monoclinic scandium oxyfluoride | HSE06, without spin-orbit coupling | calculated absorber energy bandgap (E_g) in the photodiode 6.45 eV
CsPbBr3 (Pnma) | HSE06, with r2SCAN's spin-orbit correction | calculated absorber energy bandgap (E_g) in the photodiode 3.18 eV